First-principles data

With DFT (r2SCAN), we obtain for C at an interstitial site in the Σ3(111)[1-10] symmetric tilt grain boundary of bcc Mo (one C atom per 0.17 nm² of boundary, pulled along its normal at 0 K with the lateral lattice held, 30-site bicrystal 4.5 Å across at its narrowest with boundaries 14 Å apart) (remark: not checked against measurements) a last normal stress before it first gives way of 31.8 GPa. Calculations on perovskite SrTiO3 with 1 Sr replaced by La and 1 Ti by Al in a supercell of 4 formula units (lowest arrangement found, (001) film at 0% biaxial strain, space group P1) with r²SCAN+rVV10 (remark: not checked against measurements; for one orientation of the dopants) yield an effective number of nearest neighbors around La of 11.0, a maximum displacement d_max of La from its ideal site of 0.09 Å, a mean titanium–ligand distance of 1.950 Å, a shortest Ti bond length of 1.924 Å, an effective number of nearest neighbors around Ti of 6 and a maximum displacement d_max of Ti from its ideal site of 0.03 Å. Calculations on the reaction O-H* + HfCl4 → O-HfCl3* + HCl at a full inhibitor layer of trimethoxy(propyl)silane (bound by Si(nPr)(OMe)3 + H* → SiC5H13O2* + CH4O; 2.8 per nm²), less one molecule per cell, on non-crystalline SiO2 with 4.1 surface OH groups per square nanometer (1.45 nm² cell) with rev-vdW-DF2//r²SCAN+rVV10 (remark: not checked against measurements; one patch of a glass that a learned potential made; the separated products may be too high; the slab has a lower form) yield a ΔE_rxn (separated reactants → separated products) of -0.67 eV. With HSE06 ΔSCF on r²SCAN geometries, we obtain for a Zn atom (neighbours O at 1.94, 1.96, 2.00 and 2.21 Å; nearest metal Ga at 3.08 Å; 2.61 Å from the defect) at interstitial H (charge +1; as a hydroxyl; nearest metals Zn at 2.6 Å, In at 2.6 Å, In at 2.7 Å, Ga at 3.3 Å and Ga at 3.6 Å) in low-density a-InGaZnO4 (ρ = 4.75 g/cm³) (remark: not checked against measurements; a learned potential made the glass; includes a lasting rearrangement of the glass; without the cell's charged background, about 0.2 eV higher per unit of positive charge) a Zn 2p chemical shift in binding energy, referenced to the average of all Zn sites in the defect-free film of 0.44 eV. Calculations on the gas-phase dissociative ionization e⁻ + GeCl4(NHMe2) → GeCl4 + HNMe2⁺ + 2 e⁻ with r²SCAN-D4//ωB97X-D3(BJ) (remark: not checked against measurements) yield a thermodynamic threshold energy at 0 K of 8.29 eV. With r²SCAN + T-matrix and Boltzmann transport, we obtain for Sb on P's site in zinc-blende InP (F-43m) (neutral, 1e20 defects/cm³) (remark: this method missed its lab check) a relative decrease in lattice thermal conductivity κL at room temperature of 56 % and a 300 K thermal resistivity rise due to defects of 20 m K/kW. With DFT (PBEsol), we obtain for the band of the Hf-O stretch of OH bonded to Hf (mixed with the torsion of OH bonded to Hf; one mode per cell) at the reacting site before the step OH* + aniline → NHPh* + H2O on hydroxylated monoclinic HfO2(-111) with terminal and bridging OH densities of 2.3 and 2.3 nm⁻² respectively (1.3 nm² cell) a bond length averaged over the stretching bonds of 2.049 Å. With HISS, we obtain for an interstitial O2 molecule in amorphous In-Ga oxide (In:Ga = 1:5) (at a site beside a void where it rests at charge 0 as a triplet O2 molecule, with O bonded to no metal, and O bonded to no metal, Fermi level at the conduction band minimum, against O2 gas) (remark: a learned potential made the glass; not checked against measurements, and a related check on crystals missed; without dispersion; one site in one model) a defect formation energy, q = 0 of 1.10 eV, a defect formation energy, q = -1 of -0.27 eV and a defect formation energy, q = -2 of -1.24 eV. With transition-state theory on rev-vdW-DF2//r²SCAN+rVV10, we obtain for the reaction Ru(tmm)(CO)3 → Ru(tmm)(CO)2* + CO* (Ru(tmm)(CO)3 = tricarbonyl(trimethylenemethane)ruthenium) on (2×2) oxygen-covered Ru(0001) surface (¼ ML in threefold hcp sites) (1.01 nm² cell, gas at 10 Pa) (remark: this method missed its lab check on sticking probabilities) an Arrhenius activation energy of the surface reaction starting from the adsorbed state at 250 °C of 0.43 eV, a log10 of the rate constant from the adsorbed state in s⁻¹ at 250 °C of 9.0, a lg(k_rev/s⁻¹), T = 250 °C of 7.4 and a log10 of the site-normalised forward rate (s⁻¹) at 250 °C, reverse step neglected of 4.2. Calculations on one CO2 molecule in low-k organosilicate glass (SiCOH) with a 1:3 CH3:Si ratio (Si30C10O55H30 supercell) with transition-state theory on PBE0-D3(BJ) on r²SCAN+rVV10 geometries (remark: not checked against measurements; the glass is a bond-switching model; may hold only below about 10^5 Pa; uncertain by an order of magnitude or more; a real film may be far more permeable; in some cells one of the path's saddles is unconfirmed, so the barrier may be too low) yield a log₁₀[P/(mol m⁻¹ s⁻¹ Pa⁻¹)] for the dilute gas at 25 °C, 5-cell median of -21.4. Calculations on gaseous NbF4 (name: niobium tetrafluoride) with PBE0-D3(BJ)//ωB97X-D3(BJ) (remark: not checked against measurements) yield a VIE of 9.04 eV, an adiabatic ionization potential of 8.19 eV, a vertical electron affinity EA_v of 0.48 eV, an electron affinity (adiabatic) of 1.37 eV and a vertical detachment energy of the anion of 2.32 eV. Calculations on manganese in an interstitial position in cobalt disilicide (Fm-3m) with DFT (r2SCAN) (remark: not checked against measurements) yield a ΔEf relative to the most stable Mn site (Co-rich limit set by E_f = 0 for a native defect) of 0.00 eV, a ΔEf relative to the most stable Mn site (Si-rich limit set by E_f = 0 for a native defect) of 0.00 eV and a formation energy above that of the most favorable Mn site, for chemical potentials at the middle of their allowed range of 0.00 eV. Calculations on the gas-phase DEA reaction CoCl(NH2) + e⁻ → Co(NH2) + Cl⁻ with PBE0-D3(BJ)//ωB97X-D3(BJ) (remark: not checked against measurements) yield a thermodynamic threshold energy at 0 K of 1.03 eV. Calculations on gaseous Ti(SiH3)(OMe)3 (name: trimethoxo(silyl)titanium) with r²SCAN-D4//ωB97X-D3(BJ) (remark: not checked against measurements) yield a VIE of 8.16 eV, an adiabatic ionisation energy to the rearranged cation of 6.53 eV, an electron affinity (adiabatic) of 0.65 eV and a vertical detachment energy of the anion of 1.33 eV. With r²SCAN-D4//ωB97X-D3(BJ), we obtain for gaseous GeF2(NH2)2 (name: diaminodifluorogermane) (remark: not checked against measurements) a VIE of 10.23 eV, an adiabatic ionization potential of 9.64 eV, an electron affinity (adiabatic) of 0.31 eV and a vertical detachment energy of the anion of 2.39 eV. Calculations on germanium (Fd-3m) (under a constant hydrostatic tension of 2 GPa, in shear on (111) along [11-2], other stresses relaxed, stress and strain counted from the hydrostatic state) with DFT (PBEsol) yield a true stress in shear at 21% strain of 4.74 GPa, a true stress in shear at 24.5% strain of 4.89 GPa, a true stress in shear at 28% strain of 4.90 GPa, a true stress in shear at 31.5% strain of 4.85 GPa and a true stress in shear at 35% strain of 4.68 GPa. With ωB97M-V//ωB97X-D3(BJ), we obtain for the gas-phase dissociation AlCl2(OSiMe3)⁻ → AlCl(OSiMe3) + Cl⁻ (remark: not checked against measurements) a D(0 K) of 2.45 eV. With r²SCAN-D4//ωB97X-D3(BJ), we obtain for the gas-phase ligand exchange Al(CH3CH(CH3)O)(CH3)2 + Si2H6 → AlH(CH3)2 + CH3CH(CH3)OSiH2SiH3 (remark: not checked against measurements; the saddle lies below the separated products) an activation enthalpy at 298 K relative to the separated reactants on the singlet surface of -1.8 kJ mol⁻¹. With HSE06 on r²SCAN geometries, we obtain for an In atom (bonded to 5 O and 1 H; to 5 O without the defect; 1.90 Å from the defect) at an O vacancy holding two H (charge 0; as two H on metals; the missing O was bonded to 3 In; nearest metals In at 2.0 Å, In at 2.3 Å, In at 2.8 Å, Zn at 3.5 Å and Zn at 3.6 Å) in amorphous In-Zn-O with In:Zn = 1:5 (remark: such values missed their lab check, which had only other elements; a learned potential made the glass) a ¹¹⁵In NQCC (C_Q) of 126 MHz. Calculations on an O atom (bonded to C, and to Al of the surface) of intact adsorbed HCOOH on clean α-Al2O3(0001) surface (coverage 0.73 per nm²) with HSE06 ΔSCF on r²SCAN+rVV10 geometries (remark: not checked against measurements; at best metastable, as a reacted form is lower; less sure, as electrons probably drifted into a level that the hole pulls down) yield an O 1s binding energy shift relative to O bonded to C in gas-phase HCOOH of 0.78 eV. With r²SCAN+rVV10 with spin–orbit coupling, we obtain for Cl vacancy (V_Cl) in an unsupported BiOCl monolayer (remark: one charge is never the lowest in HSE06 (negative U); such values missed their lab check) a transition level ε(+1/0) measured from the VBM of 2.83 eV, a transition level ε(+1/0) measured down from the CBM of 0.02 eV, a defect level ε(+1/0) with respect to the vacuum level of -4.91 eV, a transition level ε(0/-1) measured from the VBM of 2.52 eV, a transition level ε(0/-1) measured down from the CBM of 0.32 eV and a defect level ε(0/-1) with respect to the vacuum level of -5.21 eV. With rev-vdW-DF2, we obtain for the reaction Rh(acac)3(g) + AlH3(N(CH3)3)(g) → RhAl(s) + N(CH3)3(g) + 3 CH2CCHCCH(g) + 6 H2O(g) (acac: acetylacetonate) (remark: this method missed its lab check, putting depositions too far uphill) a ΔEel for the reaction of 9.26 eV, a reaction free energy ΔG(T = 200 °C, pi = 1 bar for each gas) of 2.25 eV, a reaction free energy ΔG(T = 300 °C, pi = 1 bar for each gas) of 0.88 eV and a reaction free energy ΔG(T = 400 °C, pi = 1 bar for each gas) of -0.47 eV. Calculations on Ni(Me-amd)2 adsorbed on Al/Ni-terminated NiAl(110) precovered with 21.9 Ni per nm² (1.64 nm² cell, Me-amd: N,N'-dimethylacetamidinate) with optB88-vdW//rev-vdW-DF2 (remark: the same calculation in rev-vdW-DF2 missed its lab check on clean surfaces; the surface itself rearranges; the program warned about an electronic state; it binds differently on the clean surface) yield a shift in adsorption energy vs. the clean surface (positive if weaker) of -0.52 eV. With LC-ωPBE-D3(BJ)/SMD//B3LYP-D4 with no outer waters, we obtain for the reaction [Sn(H2O)5]²⁺ + F⁻ ⇌ [SnF(H2O)3]⁺ + 2 H2O in aqueous solution (remark: the same calculation in ωB97M-V/SMD missed its lab check; the method's mean absolute error on like measurements is 8.8 log units) a log K for binding at 25 °C of 22.6. With r²SCAN (VASP), we obtain for Au interstitial at the (111) coherent twin boundary in silicon (Fd-3m) (charge +1, relative to its lowest site in the bulk) (remark: not checked against measurements) an E_site at d = 4.7 Å from the fault center (next to 6 Si) of 0.019 eV, an E_site at d = 7.9 Å from the fault center (next to 6 Si) of 0.027 eV and an E_site at d = 9.1 Å from the fault center (next to 4 Si) of 0.174 eV. With r²SCAN+rVV10, we obtain for a shorted capacitor of tetragonal (P4mm) BaTiO3 (001) between Ir(001) electrodes (17 cation planes thick, ending in TiO2, fcc Ir strained to fit the film, abrupt single-domain model) (remark: not checked against measurements; carriers spilled into the film in r2SCAN+rVV10, so barriers and fields reflect a pinned band edge, not the interface) an out-of-plane electric field in the film (negative when opposite to the polarization) of -2.2 MV/cm. With r²SCAN+rVV10, we obtain for a 4-layer stack of MoS2 in AbA BcB CbC BaB stacking (sites lettered from the bottom, anions in capitals) (remark: not checked against measurements) a binding energy per pair of adjacent layers of 22.12 meV Å⁻², a potential step (top vacuum minus bottom vacuum) of -111.2 mV and a 2D sheet polarization normal to the plane (positive toward the top) of -0.985 pC/m. With PBE0-D3(BJ)//ωB97X-D3(BJ), we obtain for the gas-phase dissociative electron attachment e⁻ + C2HF3 → CHF=CF + F⁻ (parent molecule: trifluoroethylene) (remark: not checked against measurements) a thermodynamic threshold energy at 0 K of 2.18 eV. With PBE0-D3(BJ)/SMD//B3LYP-D4, we obtain for Si–Br bond cleavage by F⁻ in SiH(SiH3)2–Br (a cluster model of halogen-etched silicon) in aqueous solution (3 further explicit waters, etchant at 1 mol/L, associative path) (remark: this method missed its lab check; no saddle was found, so a constrained structure stands in for it) an activation free energy from the separated reactants to the first transition state (Si–F bond formation) at 25 °C of 35.1 kJ mol⁻¹ and a G_rel(TS2) at 25 °C (Si–Br bond rupture, isolated reactants = 0) of -2.8 kJ mol⁻¹. With LAK on r²SCAN geometries, we obtain for a Ga atom (bonded to 4 O at 1.83 to 1.92 Å) in amorphous mixed oxide of indium, gallium and zinc in the atomic proportions 2:1:1 (defect-free, quenched sample 7) (remark: such values missed their lab check; a learned potential made the glass) a ⁷¹Ga QCC (C_Q) of 23.8 MHz. With transition-state theory on r²SCAN+rVV10, we obtain for TaCl5 adsorbed on a full inhibitor layer of butanethiol (bound by BuSH → C4H9S* + ½ H2; 6.1 per nm²) on clean (111) surface of copper (1.48 nm² cell, gas at 10 Pa) (remark: not checked against measurements; with estimated vibrations) a log10(θ) at adsorption-desorption equilibrium for the intact molecule, 400 °C, reactions ignored of -9.9. With DFT (r2SCAN), we obtain for V_N near the interface of SiO2 and Si3N4, with SiO2 on top (1.8 Å into the amorphous Si3N4 from interface 1, at a site bonded to 3 Si) (remark: one site in one model; a metastable level in HSE06; the defect moves or rebonds away from this site; the same calculation in HSE06 missed its lab check) an ε(+1/0) − E_VBM, a-Si3N4 of 1.76 eV and an ε(0/-1) − E_VBM, a-Si3N4 of 1.73 eV.